At the PBE+D3(BJ) level, SiO$_2$ (P3$_1$21) (9 GPa) (remark: doubtful: it includes the strain energy of another functional's geometry) shows an enthalpy relative to the rutile phase of 150.1 meV per atom.